Simulation summary

GGA-PBEsol run on Ba3As2P4N8O6 (P-1, no. 2), -2.4% uniaxial strain along [001] finished: total (electronic + ionic) dielectric constant = 12.6
GAM run on Mg2SiTe4 (I-42m) finished: total (electronic + ionic) dielectric constant = 9.1
GGA-PBEsol run on Rb2Li2PtO4 (C2/m, no. 12), on the lattice of K2Li2PtO4 finished: total (electronic + ionic) dielectric constant = 9.1
GGA-PBEsol run on ordered Mg0.5Cd0.5GeP1.5As0.5 (P1, no. 1), +4.5% uniaxial strain along [010], other dimensions held (remark: doubtful) finished: total (electronic + ionic) dielectric constant = 15.2
GGA-PBEsol run on CdN6 (C2) finished: total (electronic + ionic) dielectric constant = 8.0
r2SCAN+D3(BJ) run on Sc2S3 (R-3), at 1.5 GPa finished: total (electronic + ionic) dielectric constant = 17.8
r2SCAN+D3(BJ) run on Ca3AsBr3 (Pm-3m, no. 221) finished: total (electronic + ionic) dielectric constant = 9.6
r²SCAN run on AgAlSe2O8 (C2/m, no. 12) finished: total (electronic + ionic) dielectric constant = 8.1
GGA-PBEsol run on AlWN3 (Ama2, no. 40) finished: total (electronic + ionic) dielectric constant = 10.9
GGA-PBEsol run on K2CaMgF6 (Fm-3m, no. 225), on the lattice of Rb2CaMgF6 (remark: doubtful: two programs disagree under PBEsol) finished: total (electronic + ionic) dielectric constant = 17.0
GGA-PBEsol run on NaRhSe2 (R-3m, no. 166) (remark: doubtful) finished: total (electronic + ionic) dielectric constant = 18.8
r²SCAN run on AlGa3P2Sb2 (C2), -3% biaxial strain in the (100) plane finished: total (electronic + ionic) dielectric constant = 12.9
r²SCAN run on ZnSe, +2.25% uniaxial strain along [110], other dimensions held finished: total (electronic + ionic) dielectric constant = 9.8; vs lab value: unstrained ZnSe (cubic, F-43m): static permittivity 9.1 (300 K)
N12 run on Na2BaSrP2 (P-4m2) finished: total (electronic + ionic) dielectric constant = 11.4
GGA-PBEsol run on ZnGa2SnN4 (I-42m, no. 121) (remark: doubtful) finished: total (electronic + ionic) dielectric constant = 12.3
GGA-PBEsol run on Hf2ZrS6 (Cm, no. 8), +2% uniaxial strain along [100] (remark: doubtful) finished: total (electronic + ionic) dielectric constant = 37.7